{"compound": "beta-NiB4O7", "system": "Ge_B defect (site 2 of 2), 12.5% Ge doping", "method": "PBEsol", "net magnetic moment of the simulation cell (spin only) [Bohr magnetons]": 3, "largest local spin magnetic moment μ_spin [Bohr magnetons]": 1.324}
{"compound": "W2SSe3", "space_group": "P3m1", "system": "V_W× defect (site 1 of 4), 48-atom supercell", "method": "vdW-DF2", "remark": "doubtful: the moment doesn't fit the electron count, so bands are partly filled on this k-mesh", "net magnetic moment of the simulation cell (spin only) [Bohr magnetons]": 0.670, "largest local spin magnetic moment μ_spin [Bohr magnetons]": 0.095}